Task: estimate the r2SCAN+U result for AgMnCl3 (R-3, #148).
Answer: E(VB) − E(VB−1) in the spin channel of the valence-band maximum 0.00 eV